Simulation summary

Task: estimate the PBE+D3(BJ) result for Mo2WNbSe8 in P3m1, trigonal (under an applied pressure of 4 GPa).
Answer: density of electronic states g(E) within roughly 0.4 eV on either side of the Fermi level 0.216 states/eV per atom

Q: What does r²SCAN+rVV10 give for GaB5N5As in P3m1 (on the lattice of GaB5N5P)?
A: The density of electronic states g(E) within roughly 0.4 eV on either side of the Fermi level is 0.272 states/eV per atom.

Q: What does GFN1-xTB (tight binding) give for PtS2 in Pa-3, cubic?
A: The density of electronic states g(E) within roughly 0.4 eV on either side of the Fermi level is 0.537 states/eV per atom and the E − E_1T is -174.5 meV atom⁻¹.

Q: What does GGA-PBEsol give for Ba2Fe4P3Br3 in Amm2 (-3% uniaxial strain along [100])?
A: The density of electronic states g(E) within roughly 0.4 eV on either side of the Fermi level is 0.649 states/eV per atom, the spin polarisation near the Fermi level is -26.98 %, the highest spin magnetic moment among all atomic sites is 2.250 Bohr magnetons and the uniaxial stress σ (positive in tension) is -1.808 GPa.

Task: estimate the PBE+D4 result for AgInO in Cmme, orthorhombic (under an applied pressure of 15 GPa).
Answer: density of electronic states g(E) within roughly 0.4 eV on either side of the Fermi level 0.172 states/eV per atom

Q: What does GGA-PBEsol give for NbTiN2 in Imma, orthorhombic?
A: The density of electronic states g(E) within roughly 0.4 eV on either side of the Fermi level is 0.422 states/eV per atom.

Q: What does GGA-PBEsol give for NiZrCo6Ge5 in P-6m2, hexagonal (remark: doubtful)?
A: The density of electronic states g(E) within roughly 0.4 eV on either side of the Fermi level is 1.017 states/eV per atom and the spin polarisation near the Fermi level is -11.59 %.

Q: What does r²SCAN+D3(BJ) give for Ru11Rh in Amm2 (-1.2% biaxial strain in the (010) plane)?
A: The density of electronic states g(E) within roughly 0.4 eV on either side of the Fermi level is 0.771 states/eV per atom, the E_strain is 8.868 meV atom⁻¹ and the ⟨σ_∥⟩ (tension positive) is -9.118 GPa.